Calculated properties

At the DD-PBE0 level, GaTl<sub>2</sub>Cs<sub>3</sub>O<sub>6</sub> [#12] shows a calculated band gap E<sub>g</sub> of 2.6 eV.
According to PET-MAD-S 1.6 (machine-learned potential), Pb<sub>3</sub>Sn<sub>4</sub>GeSe<sub>2</sub>Te<sub>6</sub> [#6] has a formation energy of -0.4 eV/atom.
At the HSE06 hybrid DFT level, W<sub>2</sub>MoBaSe<sub>3</sub> [#11] shows a calculated band gap E<sub>g</sub> of 0.0 eV.
According to HSE06 hybrid DFT, AgPd<sub>2</sub>W(110) [#123] (7.9 Å film) has a mean density of states in a window of roughly ±0.2 eV centred on E<sub>F</sub> of 0.427 states/eV per atom.
At the BLYP level, Al<sub>2</sub>Fe [#227] shows a mean density of states in a window of roughly ±0.4 eV centred on E<sub>F</sub> of 0.628 states/eV per atom.
According to HSE06 hybrid DFT, Rh<sub>3</sub>CaGe<sub>2</sub> [#191] (remark: doubtful) has a mean density of states in a window of roughly ±0.4 eV centred on E<sub>F</sub> of 0.301 states/eV per atom.
At the r2SCAN meta-GGA level, YbCsI<sub>3</sub>(001) [#62] (16.6 Å film) shows a calculated band gap E<sub>g</sub> of 1.2 eV.
According to SOGGA, MoNb<sub>5</sub>Ti<sub>2</sub>(100) [#139] (9.1 Å film) (remark: doubtful: it includes the strain energy of another functional's geometry) has a surface energy per unit area of 2.3 J/m².
According to DFT (PBEsol), Al substituting for N in CN [Pnnm] (1 in 16) has a calculated largest energy gap near the Fermi level of 2.316 eV and a calculated HOMO-LUMO gap of 2.316 eV.
At the r2SCAN meta-GGA level, a neutral interstitial oxygen atom in silver trifluoride (AgF<sub>3</sub>) [#204] (32-atom cell) shows a maximum host-atom displacement of 1.876 Å.
At the N12 level, RuLaNaCsO<sub>6</sub> [#216] shows an atomic volume of 15 Å³/atom.
According to r2SCAN meta-GGA, ordered Zr<sub>0.25</sub>Ti<sub>0.75</sub>Zn<sub>2</sub> [#156] has a cell length a of 5.072 Å and a unit-cell edge length c of 8.205 Å.